DFT results

| formula | case | theory | remark | core-level C 1s binding-energy shift (relative to C bonded to H and 2 C in gaseous SiPh(OMe)3, 1.39 and 1.40 Å from its heavy neighbours) [eV] |
|---|---|---|---|---|
| a-SiO₂ functionalized with OH at 4.1 groups/nm² | C atom (in C7H8OSi; bonded to H and 2 C; one of 5 alike) of the adsorbed product of the step O-H* + O-SiPh(OMe)2* → (O)2SiPh(OMe)* + MeOH (earlier: SiPh(OMe)3 binds at O-H and loses OMe as MeOH), adsorbate coverage of 0.69 per nm² | HSE06 ΔSCF on r2SCAN+rVV10 geometries | not checked against measurements; one small patch, and a learned potential made the glass; the surface is metastable, as it has a lower form; the product may have lower forms | 0.26 |